At the rVV10 level, Ta2Re2SeTe7 (space group P3m1) (at 4.5 GPa) shows a cell volume per atom of 25 A^3/atom.
According to rSCAN, a sheet of SnGeO4 (+1.6% uniaxial strain along a shortest lattice vector, other dimensions held) has an electron affinity (EA) of 5.5 eV.